DFT results

Calculations on the gas-phase dissociation NiMe2 → NiMe + CH3 with B2GP-PLYP-D3(BJ)//ωB97X-D3(BJ) (remark: not checked against measurements; a ground state's spin is unsure; spin-contaminated) yield a bond dissociation energy D_0 of 2.12 eV.
With r2SCAN, we obtain for a Zn atom (neighbours O at 1.91, 1.94, 1.97 and 2.05 Å; nearest metal Zn at 3.20 Å; 2.34 Å from the defect) at interstitial H (charge 0; as H on metal; nearest metals Zn at 1.7 Å, Ga at 2.0 Å, Zn at 2.3 Å, Ga at 2.5 Å and Ga at 3.4 Å) in amorphous In-Ga-Zn oxide (In:Ga:Zn = 1:1:2) (remark: a learned potential made the glass; the structure isn't a minimum in HSE06; the isotropic part lacks core polarization; this form is never the stable one in HSE06) a ⁶⁷Zn Fermi contact coupling constant of -11.0 MHz, a ⁶⁷Zn HFC tensor principal value of least magnitude of -10.5 MHz, a principal ⁶⁷Zn HFCC (middle in magnitude) of -10.7 MHz and a zinc-67 principal hyperfine parameter A of largest magnitude of -11.8 MHz.
Calculations on TiO2 (anatase, 8 f.u.) with Pb on 1 of the Ti sites and 2 H in interstitial positions (energetically preferred among sampled configurations, mechanically free, P2 structure, axes a ≤ b of the anatase parent cell) with PBEsol on r2SCAN+rVV10 geometries (remark: not checked against measurements) yield an average BEC of Ti along a of 6.11 e, an avg. Ti Born effective charge (BEC, bb component) of 6.11 e, a ⟨Z*cc⟩ of Ti of 5.59 e, an average BEC of Pb along a of 3.11 e, an avg. Pb Born effective charge (BEC, bb component) of 3.11 e and a ⟨Z*cc⟩ of Pb of 3.60 e.
Calculations on the reaction Hf* + NH3(g) → Hf(NH3)* at a top Hf atom (originally bonded to 5 F and 1 O) on amorphous HfO2 (6.7 F nm⁻²) (1.19 nm² slab cell) with rev-vdW-DF2//r2SCAN+rVV10 (remark: not checked against measurements; a state may be metastable; one patch of a glass that a learned potential made; the surface is metastable, as it has a lower form) yield an energy of reaction for ligand uptake of -1.23 eV.
With r2SCAN, we obtain for N on O's site in amorphous In-Ga-Zn oxide (In:Ga:Zn = 4:1:1) (at an O site originally bonded to Ga at 1.85 Å, Ga at 1.87 Å, In at 2.13 Å) (remark: a learned potential made the glass; not checked against measurements, and a related check on crystals missed; a single hole may be bound too weakly; one site in one model) a (0/+) charge transition level below the CBM of 0.96 eV, a (-/0) charge transition level below the CBM of 0.14 eV, a (0/+) charge transition level above the VBM of 0.11 eV and a (-/0) charge transition level above the VBM of 0.93 eV.
With r2SCAN on HSE06 geometries, we obtain for Zn on Si's site next to Zn on Si's site in diamond cubic Si in Fd-3m (charge 0, spin 1, about D3d symmetry, nucleus: Si with 4 Si at 2.34 to 2.36 Å, 2.34 Å from the atom with the most spin, mean of 12 alike) (remark: the ground state is unsure; probably depends on the cell's size) a net unpaired spin inside the atomic Voronoi polyhedron of 0.016 electrons.
Calculations on dangling bond on a germanium atom with two Ge and one O nearest neighbors, in the vicinity of the GeO2/Ge(001) interface (0.9 Å into the Ge from interface 1, total charge 0, reaction: Ge-H + H2O → Ge-OH + H2) with RPBE (remark: one path at one site in one model; an end point may not be fully relaxed; more than one step, with one saddle converged; the products have a lower arrangement; not checked against measurements) yield a reverse activation energy of 0.44 eV.
Calculations on AlN (wurtzite), Ge content 18.8% of cation sites, compensating cation vacancies 6.25% of cation sites (fully relaxed, one Al36Ge9N48 SQS, lowest unconstrained polarization switching pathway found for 48 f.u.) with LDA (remark: not checked against measurements) yield a barrier height for polarization switching of 71.4 meV per formula unit.
With r2SCAN, we obtain for Zn at the In position (Zn_In) in c-diindium trioxide (24d site, 6-fold O coordination, mean distance 2.19 Å) (remark: this charge state isn't settled) a Bader charge of the Zn atom in charge state +3 of 1.45 e.
Calculations on a free-standing (111) film of 5 cation layers cut from cubic (Fm-3m) ZrO2 (at -3% biaxial strain, bare, held to its symmetry) with r2SCAN+rVV10 (remark: not checked against measurements; keeps its phase only while its symmetry is held) yield an interlayer spacing between cation layers 1 and 2 (numbered from the surface, averaged over both faces) of 3.006 angstrom and an interlayer spacing between cation layers 2 and 3 (numbered from the surface, averaged over both faces) of 3.055 angstrom.
With rev-vdW-DF2//r2SCAN+rVV10, we obtain for an inhibitor layer of trimethoxy(propyl)silane (bound by Si(nPr)(OMe)3 → SiC6H15O3* + ½ H2) on bare Pt(111) (1.67 nm² cell) (remark: r2SCAN+rVV10 missed its lab check on layers' densities and losses) a reaction energy per added molecule from 0 to 0.6 per nm² of -0.84 eV, a reaction energy per added molecule from 0.6 to 1.2 per nm² of -0.68 eV, a reaction energy per added molecule from 1.2 to 1.8 per nm² of -0.62 eV and a reaction energy per added molecule from 1.8 to 2.4 per nm² of 0.66 eV.
Calculations on a Ti atom (in Cl3Ti; bonded to 3 Cl, and to 3 Mo of the surface) of the adsorbed product of the step TiCl4 → TiCl3* + Cl* on bare Mo(110) (coverage 0.89 per nm²) with r2SCAN ΔSCF on r2SCAN+rVV10 geometries (remark: its lab check passed, but had no case like this; its calibration, in a metal, may not carry over; the product may have lower forms; less sure for a transition metal in a compound) yield a Ti 2p3/2 core-electron binding energy (CEBE) from EF on a scale anchored to one measured line of 454.10 eV.
With LDA on r2SCAN+rVV10 geometries, we obtain for the (011) head-to-tail 90° domain wall in ferroelectric orthorhombic Hf0.5Zr0.5O2 (Pca21) (a twin that exchanges b and c, by the operation (-a,c,b), cations ordered in planes that alternate along a) (remark: not checked against measurements) a domain wall energy of 551.4 mJ/m² and a barrier for the whole wall to move one step, with oxygen staying in its cation tetrahedron of 135.0 mJ/m².
Calculations on F at the O position (F_O) in θ-aluminum(III) oxide (charge 0, spin 1/2, on the O site with 3 Al at a mean 1.79 Å, about Cs symmetry, nucleus: F with 3 Al at 1.81 to 1.98 Å, part of the defect, 1.97 Å from the atom with the most spin) with HSE06 (remark: this charge is never the stable one) yield a net unpaired spin inside the atomic Voronoi polyhedron of 0.109 electrons, an integrated s spin density inside the atomic PAW sphere of 0.017 electrons and a net p-electron spin within the atom's projector augmented-wave sphere of 0.043 electrons.
Calculations on an O atom (of a hydroxyl; neighbours Zn at 1.94 Å (which has 4 O), In at 2.13 Å (6 O), In at 2.31 Å (5 O); H at 1.046 Å; 1.05 Å from the defect) at interstitial H (charge +1; as a hydroxyl; nearest metals Zn at 2.3 Å, Zn at 2.4 Å, In at 2.6 Å, In at 2.6 Å and In at 2.8 Å) in amorphous In-Ga-Zn oxide (In:Ga:Zn = 3:1:2) with HSE06 on r2SCAN geometries (remark: such values missed their lab check; a learned potential made the glass) yield a nuclear quadrupole coupling constant C_Q of ¹⁷O of -2.39 MHz and a η (EFG) of 0.62.
With rev-vdW-DF2, we obtain for the reaction Si2Cl6* → 2 SiCl3* on Ni-terminated δ-Ni2Si(100) (axes b < a < c) (remark: this method missed its lab check; only an estimate, as no saddle converged) a transition-state energy relative to the adsorbed reactant of 0.31 eV and a transition-state level on the energy profile, with the gas-phase reactant as zero of -0.79 eV.
Calculations on adsorbed OH on Si-terminated IrSi(011), with lattice axes ordered b < a < c (slab cell with a surface area of 1.57 nm²) with r2SCAN+rVV10//rev-vdW-DF2 (remark: not checked against measurements) yield an average formation energy per adsorbed species at 0.6 per square nanometre, relative to H2O and H2 in the gas phase of -1.44 eV, an average formation energy per adsorbed species at 2.5 per square nanometre, relative to H2O and H2 in the gas phase of -1.44 eV, an average formation energy per adsorbed species at 5.1 per square nanometre, relative to H2O and H2 in the gas phase of -1.45 eV and an average formation energy per adsorbed species at 5.7 per square nanometre, relative to H2O and H2 in the gas phase of -1.31 eV.
Calculations on the reactant complex of the gas-phase ligand exchange TiF4 + Al(C2H5)3 → Ti(C2H5)F3 + Al(C2H5)2F (singlet) with ωB97X-D3(BJ) yield a r_Al–F (bond formed during the reaction) of 2.13 angstrom and an Al–F Mayer BO (bond made in the reaction) of 0.17.
Calculations on Ga on Si's site at the Si core of the basal 90° Shockley partial in SiC in P63mc (4H polytype, Burgers vector 1/3⟨1-100⟩, line along ⟨11-20⟩, glide plane (0001), core structure: glide set, with the double-period reconstruction, one defect per 12.3 Å of line) with r2SCAN (remark: this method missed its lab check in Si) yield a binding energy to the dislocation in charge state -1 (positive = attractive) of 0.54 eV and a binding energy to the dislocation in charge state 0 (positive = attractive) of 1.37 eV.
With r2SCAN, we obtain for an Ga3≡N• dangling bond near the SiO2/polar GaN interfaces (1.0 Å into the GaN from interface 2, the N face, (000-1), of GaN against SiO2, total charge 0, reaction: N• + H2 → N-H + H) (remark: one path at one site in one model; not checked against measurements) an apparent activation energy relative to the separated neutral dangling bond and gas-phase H2 of 1.09 eV and a reaction energy from isolated reactants to isolated products of 0.06 eV.
With PBEsol on r2SCAN geometries, we obtain for dissolved Al in Ir in Fm-3m (remark: the same calculation in r2SCAN missed its lab check on differences between solutes) an equilibrium Ea for diffusion via vacancies, from the ground-state site of 4.44 eV.
Calculations on vapor-phase SiCl2 insertion into a bond of AlH(CH3)2 producing Al(SiHCl2)(CH3)2 with ωB97X-D3(BJ) yield an Al–H distance in the product (broken bond) of 3.48 angstrom, a MBO(Al···H) for the cleaved bond in the product of 0.00, an Al–Si internuclear separation for the product's new bond of 2.44 angstrom, a BO_Mayer(Al–Si) of the new bond in the product of 0.80, a Si–H internuclear separation for the product's new bond of 1.48 angstrom and a BO_Mayer(Si–H) of the new bond in the product of 0.94.
With RPBE, we obtain for the exchange of a host Si atom with a neighboring Si vacancy in rhodium monosilicide in P213 (migration path of 2.9 Å, initial-to-final site vector (0.18, 0.32, 0.5) in crystal coordinates) (remark: not checked against measurements) a migration energy Em of 0.67 eV.
With B2GP-PLYP-D3(BJ)//ωB97X-D3(BJ), we obtain for the electron-induced heterolytic cleavage SiF3Cl → SiF2Cl⁺ + F⁻ in the gas phase (remark: not checked against measurements) a thermochemical onset at 0 K of 12.02 eV.
Calculations on an unsupported (100) nanosheet of 4 cation layers taken from the Pbcn polymorph of GeO2 (isostructural with α-PbO2) (clean slab, indexed to a 4.3 × 5.3 × 4.8 Å bulk cell) with r2SCAN+rVV10 (remark: not checked against measurements; the k-mesh can miss a band edge) yield an IP (average of both sides) of 8.79 eV, an EA (average of both surfaces) of 6.32 eV and a theoretical energy band gap (counting any surface states) of 2.46 eV.
Calculations on the hafnium monosilicide (101) surface in Pnma (outer planes as cut: Hf/Si/Si/Si at depths of 0.0/0.1/0.4/1.2 Å, axes: 6.9 × 3.8 × 5.2 Å) with RPBE//rev-vdW-DF2 (remark: not checked against measurements) yield a surface energy γ (at mid-range chemical potentials) of 1.59 J m⁻².
Calculations on the model's 2 O atoms bonded to one Al and one Si in the amorphous SiO2 in a stack of SiO2 on the polar faces of Al0.25Ga0.75N with PBEsol on HSE06 geometries (remark: atoms' shifts narrowly missed their lab check; one small model of the interface) yield a site-averaged O 1s XPS binding energy shift from the mean peak position inside the amorphous SiO2 (initial-state approximation) of -0.59 eV, a lowest value of the initial-state O 1s core-level shift (CLS) with the mean line inside the a-SiO2 layer taken as zero of -0.74 eV and an upper end of the range of initial-state O 1s binding-energy shifts from the average line inside the a-SiO2 of -0.44 eV.
Calculations on gaseous AlBrI2 with PBE0-D3(BJ) yield an Al–Br(ligand) bond length at the Al centre of 2.231 angstrom, an Al–I(ligand) bond length at the Al centre of 2.447 angstrom, a central-atom Al partial charge, IAO scheme of 0.59 e and a Bader charge on the central Al of 2.21 e.
Calculations on an O atom (bonded to 2 Ga and 1 Zn; 3.28 Å from the defect) at an O vacancy (charge +2; the missing O was bonded to 2 Ga and 1 Zn; nearest metals Zn at 2.2 Å, Ga at 2.3 Å, Ga at 2.3 Å, Ga at 3.0 Å and Ga at 3.2 Å) in amorphous 1:2:1 indium-gallium-zinc oxide with HSE06 on r2SCAN geometries (remark: such values missed their lab check; a learned potential made the glass) yield a nuclear quadrupole coupling constant C_Q of ¹⁷O of 5.22 MHz.
With DD-RSH-CAM, we obtain for Ni at an interstitial site (Ni_i) in w-aluminium nitride (remark: a lower state may be missing; this method missed its lab check on levels) a full width at half maximum of the emission band at 300 K for hole capture at charge +1 of 0.71 eV.
With r2SCAN+rVV10, we obtain for the perovskite modification of LaAlO3 (film orientation: (001), biaxial strain: -3%, SG: I4/mcm) (remark: not checked against measurements) a proportion of the valence band edge derived from oxygen states of 0.96, a proportion of the conduction band edge derived from lanthanum states of 0.90 and a proportion of the conduction band edge derived from oxygen states of 0.10.
Calculations on L21 InAu2Y (at the r2SCAN equilibrium geometry) with LAK yield an average carrier speed at the Fermi level of 9.69 ×10⁵ m/s.